DFT results

Calculations on Al₂SSn (I4̄2d) with r²SCAN yield an electron effective mass of 0.33 electron masses.
With PET-MAD-S 1.6 (machine-learned potential), we obtain for AlAsGaIn₂Sb₃ (P1) ((001)-plane biaxial strain: -1%) a lowest optical phonon at the zone centre (negative if imaginary) of 50.54 cm⁻¹.
Calculations on LiCaAs (P-6m2) with GGA-PBEsol yield a bulk modulus of 45 GPa.
With mBEEF, we obtain for CsF₂ (I4/mmm) (sheared by +5.4% between the [110] and [001] axes) a density of states within about 0.2 eV of the Fermi level of 0.629 states/eV per atom and a mean Fermi velocity of 3.701 10⁵ m/s.